Within PET-MAD-S 1.6 (machine-learned potential), monoclinic Rb₂Cu₂HfTe₄ in C2/m is found to have a bulk modulus of 33 GPa.
Within r²SCAN+D3(BJ)-ATM, trigonal Pd₃PtP₂Te₆ in P-3m1 is found to have a density of states within about 0.4 eV of the Fermi level of 0.364 states/eV per atom and an energy of mixing from Pd2PTe3 and Pt2PTe3 in the P-3m1 structure of 7.290 meV/atom.
Within PBEsol, Ca substituting for Mg (next to 1 Al, 4 Cu and 8 Mg) in Mg2CuAl in P4mm (1 in 16) is found to have a substitution energy of 0.08 eV.
The Pt_Co defect (site 1 of 3) in orthorhombic La₂Co₅B₄ in Fmmm (on 1 of 15 sublattice sites) was studied in PBEsol, where its density of states within about 0.4 eV of the Fermi level equals 0.509 states/eV per atom.
orthorhombic ZnCd₇SeTe₇ in Pmm2 was studied in r2SCAN, where its hole mass (harmonic mean over directions) equals 0.215 m_e, its median energy of the optical transitions equals 4.672 eV and its energy of mixing from Zn8SeTe7 and Cd8SeTe7 in the Pmm2 structure equals 12.38 meV/atom.
The S_O defect (site 8 of 8) in monoclinic MgZn₃W₄O₁₆ in P2 (on 1 of 32 sublattice sites) was studied in r2SCAN, where its substitution energy equals 3.77 eV.
Within MVS, the V_La⁰ defect in orthorhombic LaY₃Te₄ in Cmmm (periodic cell with 32 atoms) is found to have a density of states within about 0.4 eV of the Fermi level of 0.529 states/eV per atom.
Within HSE06, the Sn_In defect in D019 Ti₃In (on 1 of 6 sublattice sites) is found to have a density of states within about 0.4 eV of the Fermi level of 0.593 states/eV per atom.
Within PET-OMat-S (machine-learned potential), orthorhombic Y₂Ni₂Ga in Immm is found to have a formation energy of -0.57 eV per atom.
The V_S⁰ defect in orthorhombic Li₂SO₄ in Cmcm (periodic cell with 42 atoms) was studied in r2SCAN, where its mean outward shift of the defect site's first shell of neighbours equals -0.405 Å and its largest shift of a host atom equals 1.124 Å.
Within HSE06, S substituting for Cl in CaYO2Cl in C2/m (1 in 6) is found to have a calculated widest gap near the Fermi level of 3.633 eV, a calculated gap between filled and empty levels of 1.696 eV, a net spin moment of the cell of 1 μB and a largest spin moment on one atom of 0.742 μB.
Within HSE06, orthorhombic Ti₂VPt in Ama2 is found to have a bulk modulus of 197 GPa.
Within PBEsol+SOC, Eu substituting for La in Ba2LaTaO6 in R-3 (1 in 4) is found to have a net spin moment of the cell of 5.959 μB, a largest spin moment on one atom of 5.949 μB and a largest orbital moment on one atom, in size of 1.293 μB.
the tetragonal MgNi₂Al (110) surface in P4/mmm (thickness t = 6.1 Å) was studied in HSEsol, where its calculated band gap equals 0.00 eV.
K substituting for Ca in Ba2CaTaO6 in C2/m (1 in 4) was studied in r2SCAN, where its density of states within about 0.4 eV of the Fermi level equals 0.951 states/eV per atom.
Within r2SCAN, Mn substituting for Ni in Nb3NiS6 in P6322 (1 in 4) is found to have a substitution energy of -1.32 eV.